{"compound": "Sr₂Cu₃Al₆", "space_group": "P6̄2m", "method": "DFT (r2SCAN)", "average net Bader charge per Sr atom [e]": 1.34, "average net Bader charge per Cu atom [e]": -1.80, "average net Bader charge per Al atom [e]": 0.45}
{"compound": "CaAcMg₂", "space_group": "Fm3̄m", "method": "DFT (r2SCAN)", "average net Bader charge per Ca atom [e]": 1.24, "average net Bader charge per Ac atom [e]": 0.60, "average net Bader charge per Mg atom [e]": -0.92}
{"compound": "Nb₁₄WAu", "space_group": "Cmmm", "method": "DFT (r2SCAN)", "average net Bader charge per Nb atom [e]": 0.17, "average net Bader charge per W atom [e]": -0.83, "average net Bader charge per Au atom [e]": -1.57}
{"compound": "PbNiUO₆", "space_group": "P312", "method": "r²SCAN+U", "average net Bader charge per Pb atom [e]": 2.21, "average net Bader charge per Ni atom [e]": 1.35, "average net Bader charge per U atom [e]": 3.01, "average net Bader charge per O atom [e]": -1.10}